[r2SCAN+rVV10] Zn3CdSn2O6 [P4mm]: mean atomic volume = 15.1 A^3/atom
[PET-MAD-S 1.6+D3(BJ) (machine-learned potential)] BeHg3S2Se2 [R3m]: formation enthalpy = -0.39 eV per atom
[DSH] Cs3RbOBr2 [Immm]: calculated band-gap energy = 3.71 eV
[vdW-DF-C09] Sr2HfPtO6 [Fm-3m], at 10 GPa: mean atomic volume = 12.3 A^3/atom
[DFT-LDA] Ni4ZnGaN2 [P-6m2]: calculated band-gap energy = 0.00 eV
[GGA-PBEsol] Mg2PbHg4Se7 [R3m], at a pressure of 4 GPa: calculated minimum direct band gap = 0.151 eV
[GGA-PBEsol] Zn2InPN4 [I-4]: compression modulus = 175 GPa
[GFN1-xTB (tight binding)] TaWZr2S8 [P3m1] (remark: doubtful: it relaxed to a cell whose proportions differ from the given one's by over 8%): mean atomic volume = 19.1 A^3/atom
[MACE-MPA-0 (machine-learned potential)] YbFeIn5 [P4/mmm] (remark: not the ground state): mean atomic volume = 23.3 A^3/atom
[GGA-PBEsol] Y4Sn5Ge [C2/m]: mean atomic volume = 25.6 A^3/atom
[DFT-LDA] AgZnGaS3 [Cm]: electron effective mass = 0.13 m0
[GGA-PBEsol] K2Na2PoSe [P4/nmm]: compression modulus = 18 GPa
[DFT-LDA] Cu3BiS4 [I-42m] (remark: doubtful: it includes the strain energy of another functional's geometry): formation enthalpy = -0.31 eV per atom
[MACE-MPA-0 (machine-learned potential)] ZrFe2In [P4/mmm] (remark: without LO-TO splitting): ω_max(Γ) = 217 cm^-1
[r2SCAN+D3(BJ)] BiAsSe [Pnma] (remark: doubtful: it includes the strain energy of another functional's geometry): formation enthalpy = -0.18 eV per atom
[GGA-PBEsol] Hf2RhZn3 [P4mm], on the lattice of Hf2RhAu3: spectral reflectance at 589 nm = 55.45 %, index of refraction n for 589 nm light = 3.510, k at 589 nm = 3.343, index of refraction n for 193 nm light = 1.296, k at 193 nm = 1.880
[r²SCAN] FeAu9Cu2 [P4/mmm], fixed FePt9Cu2 cell: N(E) within ~0.4 eV of EF = 0.367 states/eV per atom, near-EF spin polarization = -39.93 %, largest local spin magnetic moment μ_spin = 3.071 μ_B
[rVV10] C6H4BCl3N2Se [C2/m], at a pressure of 3 GPa (remark: without LO-TO splitting): ω_max(Γ) = 3190 cm^-1
[r²SCAN] La4AuAg2In [R-3m]: N(E) within ~0.2 eV of EF = 0.816 states/eV per atom
[PET-OMAD-S (machine-learned potential)] Ir7Pb [Fm-3m]: mean atomic volume = 14.9 A^3/atom
[r²SCAN] Cs2AgCuBr6 [I4/mmm], under biaxial strain of +1% in the (001) plane: mean atomic volume = 32.5 A^3/atom
[LAK] Pd2PtHg2O8 [C2/m]: formation enthalpy = -0.56 eV per atom
[r²SCAN] Ge2H2Cl4 [P2_1/c] (remark: doubtful): harmonic average of the effective mass of holes over crystal directions = 2.635 m0
[TPSS] Cs2MoF6 [P-3m1]: mean atomic volume = 20.6 A^3/atom
[GGA-PBEsol] V2WRe2 [R-3m]: N(E) within ~0.2 eV of EF = 0.548 states/eV per atom, G_VRH = 149.1 GPa, polycrystalline Young's modulus (Hill) = 385.2 GPa, stiffness matrix element C11 = 496.3 GPa, stiffness matrix element C12 = 208.5 GPa, stiffness matrix element C13 = 213.6 GPa
[rev-vdW-DF2] InSb4S7 [P-3m1]: N(E) within ~0.4 eV of EF = 0.243 states/eV per atom
[GGA-PBEsol] Zn2SnSe4 [I-42m]: calculated minimum direct band gap = 0.873 eV
[WC] MnIr2Ge [Fm-3m]: total magnetic moment per atom = 1.23 μB per atom
[r2SCAN+SOC] RhPt2Cu4Ni [I4/mmm], under biaxial strain of -1.5% in the (001) plane: N(E) within ~0.2 eV of EF = 1.166 states/eV per atom, energy difference ΔE with respect to the unstrained lattice = 3.438 meV/atom, average in-plane stress (σxx + σyy)/2 (tensile > 0) = -2.861 GPa
[PBEsol+SOC] MnRu [Imma]: N(E) within ~0.2 eV of EF = 1.042 states/eV per atom, largest local spin magnetic moment μ_spin = 3.117 μ_B, largest magnitude of the atomic orbital moment μL = 0.033 μ_B
[GFN1-xTB (tight binding)] ZrMo2Se8 [P-3m1]: calculated band-gap energy = 0.71 eV
[DFT-LDA] Rn [P6_3/mmc]: electron effective mass = 0.24 m0